Computed values

We ran PET-MAD-S 1.6+D3(BJ) (machine-learned potential) on the strontium gallium hydride SrGa₂H₆ (R3m) (remark: without LO-TO splitting) and found that its highest zone-center phonon is 1888 cm-1. We ran PET-OMat-S (machine-learned potential) on the strontium calcium bromide SrCaBr₂ (R3̄m) (uniaxial strain ε = +1.5% along [11̄00]) (remark: without LO-TO splitting) and found that its highest zone-center phonon is 151 cm-1. We ran DFT (r2SCAN) on PbRuTeO6 (P312) (remark: without LO-TO splitting) and found that its highest zone-center phonon is 653 cm-1. When intermetallic Zr₄Au (I4/mmm) is calculated with DFT (PBEsol), the resistivity at 300 K is 58.3 μΩ cm. We ran r2SCAN+rVV10 on Ta₂GeC (R3m) and found that its density of states within about 0.2 eV of the Fermi level is 0.268 states/eV per atom and its mean Fermi velocity is 6.183 10⁵ m/s. We ran DD-r2SCANH on GaNbO4 (P21212) (on the lattice of AlNbO4) and found that its computed band gap is 4.22 eV. We ran r2SCAN+D3(BJ) on In₄Se₃S₃ (Cm) and found that its volume is 24.5 Å³/atom. When NaCdPSe4 (I-4) is calculated with DFT (r2SCAN), the density is 3.736 g/cm³, the mean distance to the nearest neighbour is 2.369 Å, the lattice constant a is 6.721 Å, the lattice constant c is 9.488 Å and the mean distance from the Se site to its first shell of neighbours is 2.215 Å. We ran DFT (LDA) on the tin silicide Sn₃Si₁₁ (I4̄m2) (remark: doubtful: it includes the strain energy of another functional's geometry) and found that its formation energy is 0.11 eV/atom. When the copper gold arsenide Cu₃Au₃As₂ (Fmmm) is calculated with r2SCAN+D3(BJ), the volume is 25.7 Å³/atom. We ran vdW-DF3-opt2 on Ca₂AsPS₆ (R3) ((0001) plane strained biaxially by +1%, remaining dimensions unchanged) and found that its energy relative to the unstrained cell is 1.282 meV/atom and its mean in-plane stress, positive in tension is 0.867 GPa. When Cd₃Mg₂SeTe₄ (I4̄m2) (under 2 GPa pressure) is calculated with M06-SX, the computed band gap is 2.15 eV. We ran DFT (LDA) on the iridium boride IrB (P4/nmm) and found that its volume is 10.4 Å³/atom. When Nb₄N₄S₃O (P1) is calculated with DFT (PBEsol) (remark: doubtful: the cell and its end members may not have kept one structure), the energy of mixing from NbNO and NbNS in the P21/c structure is 72.38 meV/atom. When the barium magnesium sulfide Ba₂MgS₃ (P3̄m1) is calculated with DFT (r2SCAN), the hole mass (harmonic mean over directions) is 0.589 m_e. We ran hybrid DFT (HSE06) on BaSr5Ga6 (Cm) and found that its computed band gap is 0.00 eV. When BaSrB₂O₅ (P1) is calculated with DFT (PBEsol), the lowest optical phonon at the zone centre (negative if imaginary) is 87.50 cm⁻¹, the mean electronic relative permittivity is 3.003 and the long-wavelength refractive index (mean over directions) is 1.733. We ran optB88-vdW on Sc₂SeI₄ (I4/mmm) (keeping the Tl₂SeI₄ lattice) and found that its computed band gap is 0.00 eV. We ran DFT (r2SCAN) on PbSi3 (P3m1) (remark: metallic, and in good metals electrons carry most of the heat; the lattice part leaves out scattering by electrons, so may be too high) and found that its lowest optical phonon at the zone centre (negative if imaginary) is 62.64 cm⁻¹, its mean lattice thermal conductivity at 300 K is 31.32 W/(m K), its lattice thermal conductivity across the c axis at 300 K is 37.12 W/(m K), its lattice thermal conductivity along the c axis at 300 K is 19.73 W/(m K) and its mean lattice thermal conductivity at 300 K with a single isotope of each element is 32.24 W/(m K). We ran HISS on Co2PtNiSi2 (P-4m2) and found that its density of states within about 0.4 eV of the Fermi level is 0.311 states/eV per atom. We ran DFT (LDA) on the magnesium cadmium germanide MgCd₃Ge₈ (R3̄m) and found that its volume is 21.2 Å³/atom. When MgZn₂PBr₃ (Pm) is calculated with DFT (r2SCAN), the lowest optical phonon at the zone centre (negative if imaginary) is 44.32 cm⁻¹, the mean electronic relative permittivity is 4.199 and the long-wavelength refractive index (mean over directions) is 2.049. We ran PET-OMat-S (machine-learned potential) on the scandium tin phosphide Sc₂SnP (Cmcm) and found that its shear modulus (Hill average) is 40.13 GPa, its Young's modulus (Hill average) is 103.1 GPa, its Poisson's ratio (Hill average) is 0.284, its longitudinal speed of sound in a polycrystal is 5.375 km/s, its transverse speed of sound in a polycrystal is 2.950 km/s and its elastic Debye temperature is 351.7 K. When CsBe4P3 (P4/mmm) (at 4 GPa) is calculated with hybrid DFT (HSE06), the lattice constant a is 3.604 Å, the lattice constant c is 9.796 Å, the density is 3.417 g/cm³, the mean distance to the nearest neighbour is 2.321 Å, the shortest distance from Be to its first shell of neighbours is 2.136 Å and the longest distance from Be to its first shell of neighbours is 2.758 Å.